{"compound": "SrPb5Br12", "space_group": "C2/m", "method": "r²SCAN", "r²SCAN bandgap excluding SOC [eV]": 2.96}
{"compound": "Cs2Sr2BiP", "space_group": "P4mm", "method": "r²SCAN", "r²SCAN bandgap excluding SOC [eV]": 1.46}
{"compound": "C10H9ClO2", "space_group": "P-1", "method": "r²SCAN", "r²SCAN bandgap excluding SOC [eV]": 2.80}
{"compound": "Na4PbSi2Te6", "space_group": "C2", "method": "r²SCAN", "r²SCAN bandgap excluding SOC [eV]": 1.80}